First-principles data

| compound | system | theory | remark | segregation energy from a substitutional site in bulk Cu (negative if bound) (most stable site) [eV] |
|---|---|---|---|---|
| fcc Cu Σ5 (001) twist grain boundary containing Ti | one solute atom per 0.64 nm² | DFT (PBEsol) | the same calculation in r2SCAN missed its lab check | -0.29 |